Simulation summary

| Compound | Space group | Functional | Result |
|---|---|---|---|
| TaPt2Ni | Pmmn | DFT-HSE06 | volume 14 Å³/atom |
| BiGaSeO₆ | #149 | DFT (LDA) | electron effective mass 0.76 m_e |